Simulation summary

amorphous SiCN:H with a hydrogen content of 39 at.% (simulation cell Si$_{36}$N$_{22}$C$_{28}$H$_{54}$), reaction Si-N + HF → Si-F + H-N of one molecule with one Si-N bond, at one 1.77 Å bond picked for a low transition state, with the attacked Si bonded to 1 H and 3 N, and the leaving N to 1 H and 2 Si at angles of 114° and 126° to the bond, with the molecule beside it, before it reacts
functional: r2SCAN+rVV10
remark: the glass is a bond-switching model
distance between the attacked Si and the leaving N: 1.81 Å
distance of the molecule's fluorine atom from the attacked silicon atom: 3.38 Å
distance of the transferred hydrogen atom from the molecule's fluorine atom: 1.00 Å
distance between the leaving N and the transferred H: 1.60 Å